DFT results

Q: What does HSE06 hybrid DFT give for AgAuAl2 (space group P4mm) (remark: doubtful: the cell and its end members may not have kept one structure)?
A: The mixing energy relative to AuAl and AgAl in the P4/nmm structure is 6.148 meV/atom.